Relaxed structures from a DFT study of B on Al's site next to Zr on Al's site in AlN (P63mc)

They can include metastable forms and reference structures, such as a clean host or a free molecule. Learned potentials proposed many of the starting structures, and made any amorphous part.

A periodic cell (Al148BN150Zr, charge +1), relaxed in HSE06:
300
Lattice="15.5237 0 0 -7.7618 13.4439 0 0 0 14.9044" pbc="T T T"
Al 6.209 1.749 0.01
Al -0.006 1.807 0.002
Al 3.126 1.751 0.004
Al 9.319 1.79 0
Al 12.42 1.788 -0.001
Al 7.746 4.45 0
Al -1.543 4.468 0.001
Al 4.657 4.47 0.002
Al 10.866 4.47 -0.001
Al -3.073 7.108 0.007
Al 9.281 7.111 0.004
Al 3.104 7.169 -0.001
Al 6.196 7.16 -0.001
Al -1.52 9.907 0.007
Al 1.558 9.869 0.004
Al 4.639 9.861 0.002
Al 7.7 9.856 0.006
Al -6.186 12.629 0.007
B -3.083 12.624 0.027
Al -0.05 12.571 0.002
N -3.107 12.56 1.681
N -0.002 1.795 1.898
N 3.103 1.79 1.894
N 6.217 1.792 1.898
N 9.318 1.793 1.896
N 12.421 1.791 1.896
N -1.551 4.481 1.899
N 1.554 4.481 1.894
N 4.658 4.481 1.897
N 7.761 4.477 1.897
N 10.867 4.483 1.897
N -3.103 7.168 1.897
N -0.002 7.176 1.895
N 3.105 7.172 1.896
N 6.209 7.17 1.897
N 9.312 7.169 1.897
N -1.558 9.863 1.891
N 1.552 9.862 1.898
N 4.655 9.86 1.898
N 7.761 9.858 1.896
N 3.103 12.548 1.893
N 6.216 12.545 1.893
N -6.206 12.556 1.892
N -0.004 12.553 1.892
N -4.654 9.862 1.952
Al 4.661 0.887 2.43
Al -1.571 11.672 2.427
Al 1.549 0.91 2.489
Al 7.768 0.9 2.484
Al 10.868 0.896 2.484
Al 13.971 0.897 2.485
Al 0.002 3.587 2.487
Al 3.107 3.585 2.48
Al 6.208 3.583 2.484
Al 9.315 3.583 2.485
Al 12.42 3.583 2.485
Al -1.545 6.269 2.491
Al 1.553 6.274 2.481
Al 4.655 6.272 2.484
Al 7.755 6.266 2.489
Al 10.866 6.269 2.492
Al -3.076 8.945 2.517
Al 9.288 8.947 2.515
Al 0.005 8.966 2.486
Al 3.103 8.963 2.487
Al 6.201 8.96 2.491
Al -4.635 11.704 2.463
Al 1.549 11.655 2.48
Al 4.656 11.653 2.482
Al 7.764 11.654 2.486
N 4.657 0.88 4.341
N -1.571 11.661 4.34
N 1.551 0.897 4.38
N 7.765 0.898 4.376
N 10.867 0.897 4.381
N 13.973 0.896 4.381
N 0.001 3.586 4.383
N 3.106 3.584 4.376
N 6.208 3.584 4.38
N 9.315 3.586 4.382
N 12.42 3.586 4.382
N -1.553 6.276 4.386
N 1.551 6.275 4.379
N 4.657 6.274 4.381
N 7.763 6.274 4.385
N 10.867 6.278 4.388
N -3.101 8.96 4.393
N -0.004 8.968 4.38
N 3.104 8.964 4.383
N 6.211 8.964 4.386
N 9.312 8.963 4.396
N -4.642 11.666 4.356
N 1.549 11.653 4.376
N 4.658 11.653 4.379
N 7.768 11.651 4.382
Al -0.006 12.549 4.95
Al -0.001 1.794 4.97
Al 3.11 1.79 4.952
Al 6.207 1.788 4.951
Al 9.315 1.792 4.969
Al 12.419 1.792 4.968
Al -1.552 4.48 4.97
Al 1.555 4.482 4.967
Al 4.657 4.481 4.967
Al 7.761 4.478 4.969
Al 10.867 4.479 4.97
Al -3.103 7.168 4.984
Al 0.001 7.173 4.97
Al 3.104 7.171 4.968
Al 6.208 7.169 4.971
Al 9.313 7.168 4.983
Al -4.654 9.867 4.963
Al -1.551 9.87 4.964
Al 1.552 9.863 4.967
Al 4.655 9.862 4.969
Al 7.758 9.861 4.982
Al 3.103 12.549 4.967
Al 6.21 12.549 4.968
Al -6.205 12.552 4.965
Al -3.1 12.554 4.975
N 0.002 1.792 6.867
N 3.108 1.792 6.851
N 6.208 1.791 6.851
N 9.313 1.791 6.866
N 12.42 1.792 6.866
N -1.552 4.483 6.866
N 1.554 4.482 6.865
N 4.657 4.481 6.865
N 7.761 4.48 6.866
N 10.867 4.482 6.866
N -3.105 7.176 6.881
N 0.001 7.173 6.867
N 3.104 7.171 6.865
N 6.209 7.17 6.867
N 9.314 7.174 6.88
N -4.656 9.865 6.866
N -1.555 9.864 6.864
N 1.551 9.862 6.865
N 4.657 9.861 6.866
N 7.765 9.86 6.879
N -6.204 12.547 6.865
N -3.106 12.549 6.868
N -0.004 12.548 6.85
N 3.104 12.548 6.865
N 6.211 12.548 6.865
Al 1.558 0.9 7.448
Al 4.658 0.904 7.445
Al 7.758 0.895 7.447
Al 3.106 3.583 7.45
Al 6.208 3.581 7.448
Al 3.103 8.964 7.449
Al -1.547 11.655 7.448
Al 1.549 11.655 7.449
Al 10.866 0.896 7.451
Al 13.972 0.897 7.451
Al 0.002 3.586 7.45
Al 9.314 3.584 7.451
Al 12.42 3.584 7.451
Al -1.548 6.274 7.453
Al 1.554 6.274 7.452
Al 4.655 6.273 7.451
Al 7.758 6.271 7.453
Al 10.867 6.27 7.455
Al -3.106 8.971 7.464
Al 0 8.965 7.451
Al 6.206 8.962 7.452
Al 9.319 8.967 7.465
Al -4.657 11.652 7.46
Al 4.656 11.653 7.452
Al 7.762 11.657 7.453
N 4.658 0.904 9.336
N 10.866 0.896 9.35
N 13.973 0.897 9.35
N 0.002 3.587 9.348
N 6.208 3.58 9.349
N 9.314 3.584 9.35
N 12.42 3.584 9.349
N -1.549 6.274 9.35
N 4.656 6.272 9.349
N 3.103 8.963 9.347
N 6.206 8.962 9.349
N -1.547 11.656 9.339
N 1.559 0.9 9.351
N 7.757 0.895 9.351
N 3.106 3.581 9.352
N 1.552 6.274 9.352
N 7.758 6.271 9.35
N 10.867 6.27 9.351
N -3.109 8.974 9.383
N -0.002 8.966 9.351
N 9.323 8.969 9.38
N -4.657 11.65 9.366
N 1.547 11.656 9.351
N 4.657 11.654 9.351
N 7.764 11.658 9.352
Al 0.001 1.796 9.93
Al 3.114 1.791 9.944
Al 6.206 1.79 9.942
Al 9.313 1.791 9.932
Al 12.419 1.792 9.934
Al -1.55 4.479 9.931
Al 1.555 4.481 9.935
Al 4.657 4.48 9.934
Al 7.759 4.475 9.933
Al 10.867 4.475 9.934
Al -3.103 7.161 9.925
Al 0.003 7.172 9.935
Al 3.105 7.171 9.934
Al 6.206 7.168 9.934
Al 9.312 7.158 9.927
Al -1.541 9.876 9.937
Al 1.554 9.863 9.932
Al 4.653 9.861 9.932
Al 7.75 9.865 9.926
Al -0.003 12.549 9.945
Al 3.102 12.549 9.936
Al -6.212 12.557 9.934
Al -3.093 12.56 9.906
Al 6.207 12.551 9.937
Al -4.657 9.872 9.972
N 0 1.796 11.828
N 6.201 1.782 11.849
N 9.313 1.79 11.831
N 12.42 1.79 11.833
N -1.55 4.478 11.83
N 1.558 4.478 11.837
N 4.658 4.479 11.833
N 7.757 4.47 11.833
N 10.867 4.477 11.835
N -3.102 7.157 11.823
N 0 7.177 11.838
N 3.105 7.172 11.833
N 6.208 7.169 11.834
N 9.31 7.154 11.826
N -1.54 9.889 11.844
N 1.555 9.864 11.83
N 4.651 9.862 11.83
N 7.744 9.866 11.824
N 3.099 12.547 11.837
N 6.213 12.547 11.84
N -6.206 12.56 11.84
N -3.088 12.566 11.783
N 3.124 1.78 11.854
N -0.016 12.545 11.853
N -4.657 9.884 11.952
Al 1.549 0.915 12.417
Al 7.764 0.899 12.422
Al 10.866 0.896 12.417
Al 13.973 0.899 12.417
Al 0.002 3.586 12.416
Al 3.112 3.579 12.422
Al 6.204 3.575 12.421
Al 9.313 3.58 12.417
Al 12.421 3.581 12.418
Al -1.543 6.263 12.414
Al 1.556 6.273 12.419
Al 4.653 6.27 12.418
Al 7.75 6.258 12.415
Al 10.866 6.265 12.413
Al -3.053 8.937 12.368
Al 9.264 8.937 12.372
Al 0.011 8.973 12.417
Al 3.102 8.964 12.416
Al 6.193 8.961 12.413
Al -4.619 11.749 12.399
Al 1.544 11.654 12.422
Al 4.654 11.652 12.418
Al 7.768 11.655 12.415
Al 4.669 0.866 12.456
Al -1.587 11.685 12.451
N 1.544 0.933 14.311
N 7.769 0.901 14.316
N 10.868 0.895 14.315
N 13.977 0.895 14.316
N 6.191 3.545 14.32
N 0.005 3.586 14.314
N 3.122 3.552 14.32
N 9.313 3.582 14.317
N 12.422 3.583 14.318
N 7.738 6.241 14.314
N -1.532 6.252 14.312
N 1.555 6.271 14.317
N 4.651 6.263 14.317
N 10.867 6.277 14.317
N -2.977 8.887 14.275
N 9.199 8.897 14.277
N 0.005 8.991 14.317
N 3.097 8.964 14.316
N 6.18 8.958 14.314
N 7.815 11.649 14.322
N 1.513 11.659 14.322
N 4.658 11.653 14.319
N -4.476 11.919 14.337
N 4.682 0.716 14.392
N -1.741 11.761 14.385
Zr -4.631 9.917 14.801
Al 1.563 4.47 14.901
Al 0.005 7.177 14.901
Al 3.091 12.55 14.901
Al 6.219 12.55 14.901

A periodic cell (Al148BN150Zr, net moment 1 μB), relaxed in HSE06:
300
Lattice="15.5237 0 0 -7.7618 13.4439 0 0 0 14.9044" pbc="T T T"
Al 12.409 1.738 0.002
Al -0.001 1.802 0.002
Al 3.097 1.801 -0.001
Al 1.548 4.488 0
Al 4.65 4.496 0.002
Al 10.876 4.478 0.004
Al -3.115 7.152 0.005
Al 0.006 7.183 0.003
Al 3.113 7.162 0.004
Al 9.312 7.167 -0.001
Al -1.597 9.818 0.003
Al -4.673 9.856 -0.001
Al 4.635 9.902 0.003
Al 7.752 9.866 0.003
B 3.193 12.512 0.032
Al -6.251 12.553 0.004
Al -3.192 12.555 0.015
Al 6.179 12.573 0.014
N 3.128 12.538 1.695
N 0.003 1.798 1.899
N 3.103 1.795 1.898
N 6.207 1.79 1.894
N 9.313 1.78 1.888
N 12.424 1.788 1.894
N -1.554 4.48 1.896
N 1.551 4.484 1.898
N 4.657 4.481 1.9
N 7.765 4.475 1.893
N 10.867 4.477 1.9
N -3.109 7.164 1.902
N 0 7.173 1.899
N 3.108 7.165 1.901
N 6.21 7.17 1.895
N 9.314 7.167 1.897
N -1.563 9.849 1.898
N 1.565 9.849 1.89
N -4.661 9.858 1.899
N 4.658 9.857 1.895
N 7.762 9.86 1.899
N -3.12 12.548 1.909
N -6.218 12.55 1.902
N 6.217 12.556 1.904
N 0 12.518 1.964
Al 10.873 0.864 2.419
Al 1.59 11.647 2.443
Al 4.651 11.661 2.432
Al 1.551 0.899 2.486
Al 4.654 0.897 2.489
Al 7.758 0.886 2.481
Al 13.977 0.901 2.485
Al 0 3.588 2.485
Al 3.103 3.587 2.485
Al 6.211 3.584 2.484
Al 9.316 3.575 2.479
Al 12.419 3.579 2.479
Al -1.552 6.273 2.483
Al 1.552 6.275 2.486
Al 4.66 6.273 2.487
Al 7.762 6.27 2.479
Al 10.864 6.268 2.487
Al -3.113 8.956 2.49
Al 0.003 8.968 2.478
Al 3.113 8.955 2.486
Al 6.21 8.963 2.48
Al 9.311 8.96 2.484
Al -4.669 11.649 2.492
Al -1.566 11.638 2.5
Al 7.758 11.651 2.488
N 10.867 0.876 4.338
N 4.648 11.658 4.345
N 1.552 0.897 4.384
N 4.657 0.896 4.388
N 7.76 0.898 4.379
N 13.975 0.899 4.379
N 0 3.587 4.383
N 3.104 3.586 4.382
N 6.21 3.583 4.382
N 9.316 3.579 4.377
N 12.419 3.582 4.377
N -1.552 6.274 4.382
N 1.553 6.275 4.383
N 4.659 6.274 4.384
N 7.761 6.271 4.378
N 10.865 6.271 4.384
N -3.107 8.96 4.387
N 0.002 8.968 4.38
N 3.107 8.959 4.38
N 6.21 8.963 4.378
N 9.313 8.96 4.383
N -1.56 11.645 4.394
N 7.76 11.65 4.384
N -4.662 11.65 4.389
N 1.578 11.653 4.353
Al 12.414 1.785 4.948
Al 0.009 12.543 4.941
Al -0.001 1.795 4.97
Al 3.104 1.794 4.968
Al 6.213 1.791 4.972
Al 9.32 1.782 4.951
Al -1.554 4.48 4.968
Al 1.552 4.483 4.969
Al 4.658 4.481 4.967
Al 7.764 4.478 4.964
Al 10.867 4.477 4.964
Al -3.105 7.167 4.969
Al 0 7.173 4.966
Al 3.106 7.17 4.969
Al 6.211 7.171 4.967
Al 9.313 7.168 4.967
Al -4.66 9.857 4.971
Al -1.553 9.856 4.976
Al 1.559 9.864 4.958
Al 4.657 9.865 4.952
Al 7.761 9.858 4.968
Al -6.214 12.549 4.971
Al -3.107 12.546 4.975
Al 3.11 12.546 4.968
Al 6.204 12.548 4.952
N 12.417 1.791 6.849
N -0.002 1.794 6.868
N 3.103 1.795 6.865
N 6.214 1.791 6.872
N 9.317 1.788 6.855
N -1.554 4.482 6.866
N 1.551 4.484 6.867
N 4.657 4.482 6.864
N 7.764 4.482 6.862
N 10.868 4.479 6.863
N -3.104 7.169 6.867
N 0 7.172 6.865
N 3.105 7.173 6.868
N 6.211 7.172 6.865
N 9.314 7.17 6.866
N -4.659 9.858 6.868
N -1.551 9.86 6.876
N 1.555 9.864 6.861
N 4.659 9.862 6.852
N 7.761 9.859 6.867
N -6.212 12.549 6.868
N -3.104 12.546 6.875
N 0.004 12.546 6.852
N 3.105 12.546 6.863
N 6.206 12.548 6.853
Al 4.655 0.898 7.449
Al 10.87 0.898 7.443
Al 13.967 0.895 7.447
Al 6.211 3.588 7.447
Al 9.315 3.582 7.445
Al 12.419 3.58 7.448
Al 10.866 6.272 7.449
Al 3.108 8.968 7.449
Al 4.661 11.65 7.445
Al 1.55 0.898 7.452
Al 7.768 0.889 7.453
Al -0.001 3.587 7.453
Al 3.104 3.587 7.451
Al -1.551 6.274 7.453
Al 1.552 6.277 7.453
Al 4.658 6.276 7.45
Al 7.762 6.274 7.452
Al -3.107 8.962 7.452
Al 0.005 8.964 7.451
Al 6.207 8.965 7.451
Al 9.312 8.962 7.453
Al -4.66 11.651 7.452
Al -1.544 11.656 7.459
Al 1.549 11.654 7.454
Al 7.757 11.653 7.45
N 1.55 0.898 9.349
N 4.651 0.9 9.342
N 10.873 0.898 9.332
N 3.103 3.588 9.349
N 6.21 3.592 9.343
N 9.316 3.585 9.344
N 4.658 6.278 9.347
N 10.866 6.274 9.347
N -3.107 8.963 9.348
N 0.007 8.965 9.35
N -4.662 11.651 9.349
N 4.661 11.65 9.336
N 7.768 0.892 9.368
N 13.967 0.895 9.351
N -0.001 3.587 9.351
N 12.42 3.58 9.35
N -1.55 6.276 9.353
N 1.551 6.278 9.351
N 7.761 6.275 9.351
N 3.11 8.97 9.351
N 6.205 8.967 9.353
N 9.312 8.963 9.351
N -1.541 11.66 9.372
N 1.546 11.656 9.358
N 7.755 11.654 9.35
Al -0.004 1.794 9.934
Al 3.101 1.796 9.935
Al 6.201 1.8 9.918
Al 9.334 1.794 9.931
Al 12.415 1.788 9.946
Al -1.554 4.482 9.938
Al 1.551 4.485 9.936
Al 4.656 4.486 9.931
Al 7.764 4.481 9.934
Al 10.869 4.481 9.932
Al -3.106 7.169 9.934
Al 0.001 7.175 9.944
Al 3.106 7.174 9.932
Al 6.209 7.174 9.937
Al 9.314 7.17 9.935
Al -4.659 9.86 9.936
Al -1.551 9.852 9.929
Al 1.557 9.861 9.94
Al 4.658 9.871 9.947
Al 7.76 9.862 9.936
Al -6.216 12.55 9.935
Al 6.202 12.547 9.944
Al -3.112 12.553 9.929
Al 3.113 12.551 9.914
Al 0.01 12.549 9.983
N -0.004 1.796 11.832
N 3.098 1.797 11.833
N 6.188 1.811 11.807
N 9.353 1.796 11.827
N -1.556 4.481 11.838
N 1.549 4.488 11.834
N 4.652 4.489 11.828
N 7.767 4.478 11.835
N 10.873 4.484 11.828
N -3.107 7.165 11.83
N 0 7.184 11.845
N 3.107 7.171 11.828
N 6.209 7.178 11.837
N 9.315 7.17 11.834
N -1.558 9.84 11.82
N -4.661 9.86 11.835
N 1.568 9.857 11.84
N 7.76 9.863 11.834
N 3.12 12.549 11.785
N 6.195 12.547 11.848
N -6.223 12.551 11.832
N -3.121 12.553 11.82
N 12.409 1.781 11.851
N 4.658 9.883 11.855
N 0.016 12.561 11.943
Al 1.547 0.899 12.419
Al 4.652 0.899 12.414
Al 13.972 0.898 12.425
Al 7.763 0.972 12.373
Al -0.001 3.588 12.419
Al 3.102 3.591 12.418
Al 6.202 3.597 12.416
Al 9.328 3.586 12.419
Al 12.415 3.577 12.423
Al -1.552 6.277 12.422
Al 1.553 6.281 12.42
Al 4.657 6.277 12.419
Al 7.762 6.275 12.42
Al 10.866 6.271 12.418
Al -3.114 8.953 12.418
Al 0.007 8.988 12.432
Al 3.119 8.956 12.422
Al 6.207 8.973 12.425
Al 9.309 8.963 12.421
Al -1.595 11.617 12.401
Al 1.638 11.632 12.448
Al -4.673 11.654 12.42
Al 7.749 11.654 12.423
Al 10.872 0.847 12.455
Al 4.63 11.681 12.464
N 7.759 1.091 14.236
N 1.546 0.901 14.319
N 4.652 0.902 14.317
N 13.982 0.905 14.318
N -0.001 3.59 14.316
N 3.1 3.593 14.318
N 6.194 3.619 14.312
N 9.345 3.581 14.316
N 12.409 3.551 14.322
N -1.551 6.275 14.322
N 1.553 6.282 14.319
N 4.659 6.278 14.315
N 7.76 6.276 14.318
N 10.863 6.264 14.317
N -3.134 8.928 14.315
N 3.136 8.934 14.313
N 0.021 9.008 14.336
N 6.192 8.991 14.322
N 9.299 8.96 14.318
N -1.76 11.569 14.282
N -4.72 11.65 14.318
N 7.72 11.656 14.321
N 10.878 0.691 14.385
N 1.971 11.684 14.354
N 4.549 11.763 14.397
Zr 0.055 12.488 14.704
Al 6.192 1.84 14.903
Al 9.353 1.784 14.903
Al -1.558 4.471 14.902
Al 7.77 4.474 14.897
Al 6.205 7.183 14.901
Al 1.64 9.866 14.903

A periodic cell (Al148BN150Zr, charge -1, net moment 2 μB), relaxed in HSE06:
300
Lattice="15.5237 0 0 -7.7618 13.4439 0 0 0 14.9044" pbc="T T T"
Al -0.015 1.792 0.005
Al 3.091 1.797 0.004
Al 6.184 1.807 0.008
Al 9.273 1.796 0.021
Al 1.541 4.488 0.001
Al 4.646 4.49 0.004
Al 7.762 4.474 0.002
Al 10.864 4.466 0.003
Al -3.1 7.168 0.001
Al 3.097 7.183 0.005
Al 6.225 7.15 0.002
Al 9.322 7.161 0.001
Al -4.646 9.857 0.001
Al -1.54 9.869 0.003
Al -6.184 12.544 0.002
Al -3.098 12.551 0.002
Al -0.024 12.581 0.021
B 2.615 12.83 0.021
N 2.705 12.778 1.459
N 4.666 9.646 1.837
N 6.399 12.647 1.837
N 0.004 1.823 1.899
N 3.097 1.799 1.901
N 6.19 1.804 1.902
N 9.277 1.84 1.91
N 12.402 1.778 1.875
N -1.563 4.481 1.894
N 1.543 4.487 1.898
N 4.647 4.485 1.901
N 7.756 4.482 1.898
N 10.862 4.482 1.899
N 6.23 7.132 1.896
N -3.105 7.17 1.898
N -0.005 7.179 1.894
N 3.08 7.152 1.899
N 9.32 7.165 1.9
N -4.649 9.856 1.9
N -1.556 9.863 1.899
N 1.557 9.88 1.875
N 7.77 9.854 1.894
N -6.166 12.549 1.896
N -3.108 12.552 1.898
N -0.059 12.556 1.91
Zr 4.467 11.761 2.084
Al 1.542 0.897 2.481
Al 4.645 0.9 2.487
Al 7.743 0.907 2.492
Al 10.833 0.905 2.482
Al 13.979 0.907 2.502
Al -0.004 3.594 2.487
Al 3.095 3.59 2.485
Al 6.2 3.594 2.487
Al 9.303 3.603 2.499
Al 12.411 3.572 2.474
Al -1.554 6.274 2.48
Al 1.542 6.273 2.487
Al 4.651 6.283 2.481
Al 7.77 6.264 2.49
Al 10.871 6.272 2.486
Al 6.224 8.925 2.488
Al -3.101 8.96 2.486
Al 0.007 8.976 2.474
Al 3.099 8.951 2.502
Al 9.318 8.96 2.483
Al -4.645 11.649 2.49
Al -1.573 11.652 2.499
Al 1.528 11.676 2.482
Al 7.802 11.657 2.488
N 1.549 0.899 4.385
N 4.649 0.899 4.386
N 7.745 0.906 4.389
N 10.839 0.918 4.384
N 13.975 0.908 4.395
N -0.003 3.59 4.386
N 3.098 3.589 4.384
N 6.203 3.591 4.386
N 9.307 3.595 4.394
N 12.416 3.581 4.375
N -1.552 6.274 4.38
N 1.546 6.273 4.386
N 4.654 6.275 4.385
N 7.767 6.269 4.388
N 10.87 6.271 4.385
N 6.225 8.942 4.383
N -3.101 8.961 4.385
N 0.002 8.967 4.375
N 3.097 8.953 4.395
N 9.32 8.959 4.383
N -4.65 11.65 4.388
N 7.788 11.648 4.384
N -1.565 11.653 4.394
N 1.519 11.665 4.384
N 4.71 11.621 4.466
Al 3.148 12.522 4.883
Al -0.003 1.795 4.974
Al 3.097 1.796 4.968
Al 6.198 1.799 4.972
Al 9.301 1.797 4.976
Al 12.409 1.781 4.964
Al -1.558 4.479 4.966
Al 1.546 4.485 4.972
Al 4.65 4.486 4.968
Al 7.757 4.483 4.977
Al 10.867 4.477 4.97
Al -3.103 7.169 4.969
Al -0.001 7.176 4.966
Al 3.101 7.172 4.974
Al 6.211 7.165 4.971
Al 9.316 7.169 4.969
Al -4.655 9.858 4.969
Al -1.548 9.861 4.97
Al 1.557 9.873 4.964
Al 4.669 9.86 4.955
Al 7.76 9.86 4.967
Al -6.205 12.548 4.971
Al 6.214 12.537 4.955
Al -3.109 12.551 4.977
Al -0.011 12.557 4.976
N 3.1 12.55 6.837
N 0.001 1.798 6.874
N 3.102 1.796 6.868
N 6.201 1.797 6.87
N 9.304 1.796 6.874
N 12.417 1.792 6.866
N -1.557 4.482 6.867
N 1.548 4.484 6.87
N 4.652 4.482 6.868
N 7.758 4.48 6.874
N 10.867 4.48 6.869
N -3.104 7.169 6.868
N -0.003 7.173 6.867
N 3.1 7.166 6.874
N 6.212 7.163 6.871
N 9.317 7.167 6.868
N 4.661 9.834 6.871
N -4.653 9.858 6.868
N -1.551 9.859 6.869
N 1.552 9.861 6.866
N 7.766 9.856 6.87
N -6.202 12.549 6.871
N -3.106 12.551 6.874
N -0.009 12.555 6.874
N 6.233 12.557 6.871
Al 10.862 0.884 7.433
Al 9.316 8.961 7.45
Al 4.661 11.649 7.396
Al 1.561 11.661 7.433
Al 1.55 0.897 7.452
Al 4.652 0.899 7.455
Al 7.755 0.9 7.454
Al 13.97 0.892 7.452
Al -0.004 3.587 7.454
Al 3.101 3.587 7.454
Al 6.204 3.588 7.455
Al 9.313 3.584 7.454
Al 12.417 3.578 7.453
Al -1.552 6.274 7.454
Al 1.549 6.276 7.454
Al 4.655 6.275 7.452
Al 7.763 6.273 7.454
Al 10.868 6.272 7.453
Al -3.102 8.962 7.453
Al 0.005 8.967 7.453
Al 3.108 8.965 7.452
Al 6.209 8.96 7.453
Al -4.656 11.651 7.454
Al -1.552 11.653 7.454
Al 7.764 11.653 7.453
N 1.552 0.898 9.349
N 10.863 0.892 9.34
N 4.655 6.273 9.349
N 9.322 8.958 9.347
N 4.666 11.646 9.314
N 1.554 11.657 9.34
N 4.653 0.899 9.353
N 7.754 0.901 9.351
N 13.967 0.895 9.357
N -0.003 3.587 9.353
N 3.101 3.587 9.352
N 6.205 3.587 9.353
N 9.314 3.584 9.352
N 12.418 3.581 9.354
N -1.551 6.273 9.354
N 1.549 6.276 9.352
N 7.766 6.271 9.351
N 10.87 6.271 9.351
N -3.101 8.961 9.351
N 0.003 8.966 9.354
N 3.104 8.967 9.357
N 6.214 8.959 9.354
N -4.653 11.649 9.351
N 7.767 11.649 9.354
N -1.552 11.652 9.352
Al -0.004 1.791 9.933
Al 3.1 1.795 9.939
Al 6.205 1.795 9.938
Al 9.314 1.787 9.928
Al 12.41 1.784 9.935
Al -1.556 4.479 9.94
Al 1.548 4.484 9.938
Al 4.653 4.484 9.939
Al 7.761 4.479 9.936
Al 10.866 4.478 9.936
Al -3.103 7.169 9.938
Al 0 7.175 9.94
Al 3.104 7.174 9.933
Al 6.21 7.168 9.933
Al 9.317 7.168 9.936
Al -4.654 9.857 9.936
Al -1.55 9.861 9.936
Al 1.555 9.871 9.935
Al 4.663 9.871 9.938
Al 7.768 9.855 9.93
Al -6.207 12.548 9.933
Al -3.104 12.549 9.936
Al 3.126 12.535 9.915
Al 6.201 12.536 9.938
Al 0.005 12.551 9.928
N -0.002 1.793 11.827
N 3.099 1.796 11.836
N 6.201 1.797 11.835
N 9.31 1.784 11.828
N 12.397 1.778 11.842
N -1.561 4.477 11.84
N 1.546 4.485 11.835
N 4.651 4.484 11.836
N 7.761 4.474 11.833
N 10.865 4.476 11.833
N -3.103 7.169 11.836
N -0.001 7.18 11.84
N 3.103 7.172 11.827
N 6.213 7.158 11.825
N 9.32 7.164 11.833
N -4.649 9.857 11.833
N -1.549 9.863 11.833
N 1.554 9.885 11.842
N 4.668 9.865 11.842
N 7.777 9.85 11.821
N 3.138 12.528 11.805
N 6.21 12.536 11.842
N -6.197 12.551 11.825
N -3.099 12.552 11.833
N 0.005 12.556 11.827
Al 1.547 0.895 12.421
Al 4.65 0.899 12.422
Al 7.752 0.902 12.42
Al 10.848 0.85 12.4
Al 13.968 0.888 12.405
Al -0.004 3.582 12.421
Al 3.098 3.589 12.423
Al 6.203 3.589 12.422
Al 9.314 3.575 12.414
Al 12.409 3.569 12.423
Al -1.551 6.273 12.424
Al 1.553 6.279 12.421
Al 4.655 6.279 12.421
Al 7.765 6.268 12.418
Al 10.87 6.268 12.421
Al -3.098 8.963 12.421
Al 0.009 8.979 12.423
Al 3.11 8.97 12.405
Al 6.224 8.955 12.406
Al 9.322 8.958 12.421
Al 7.775 11.643 12.406
Al -4.651 11.651 12.418
Al -1.544 11.657 12.414
Al 1.583 11.691 12.4
Al 4.662 11.648 12.531
N 10.764 0.741 14.306
N 1.545 0.897 14.319
N 4.644 0.9 14.319
N 7.728 0.915 14.321
N 13.967 0.9 14.288
N 12.394 3.533 14.32
N -0.007 3.586 14.314
N 3.096 3.59 14.32
N 6.2 3.594 14.319
N 9.315 3.57 14.311
N -1.548 6.271 14.321
N 1.548 6.28 14.314
N 4.653 6.28 14.319
N 7.777 6.255 14.312
N 10.876 6.26 14.319
N 6.258 8.915 14.288
N -3.089 8.961 14.319
N 0.032 9.01 14.319
N 3.099 8.965 14.288
N 9.335 8.95 14.317
N -4.634 11.647 14.312
N 7.827 11.633 14.289
N -1.539 11.658 14.311
N 1.635 11.817 14.306
N 4.758 11.593 14.419
Al 12.381 1.706 14.894
Al -1.568 4.462 14.901
Al 0.009 7.193 14.901
Al 4.696 9.793 14.864
Al 1.609 9.935 14.894
Al 7.775 9.851 14.896
Al 6.285 12.547 14.864
